Compound & System & Method & Vacuum work function [eV] \\
\hline
MoNbSe4 & Ga atom occupying a Nb lattice site in a sheet, doped with 25% gallium & SCAN & 5.56 \\